Simulation summary

| compound | symmetry | case | method | result |
|---|---|---|---|---|
| Zn3Hf5 | No. 123 | ε_biax = -3% in the (001) plane, all other strains zero | MACE-MPA-0 (machine-learned potential) | total energy per atom referenced to zero strain 26.77 meV atom⁻¹; mean in-plane stress (negative in compression) -7.824 GPa |
| Mn5SeTe4 | No. 119 | antiferromagnetic order between adjacent (110) planes | HSE06 | calculated band gap 2.64 eV |